Simulation summary

DFT (r2SCAN) predicts that Hf3Sn2N2 (R-3m) has a density of 11.63 g/cm³, an energy above competing phases of 109 meV/atom, a cohesive energy of 6.13 eV/atom and a states at Fermi level of 0.22 per eV per atom.